Computed values

| Compound | System | Functional | Shortest interfacial B-O bond, adsorbate B to substrate O [Å] |
|---|---|---|---|
| BF$_{3}$ on p(2×2)-O/Ru(0001), 0.25 ML O in hcp hollows | coverage 0.99 per nm², intact | vdW-DF2 | 1.58 |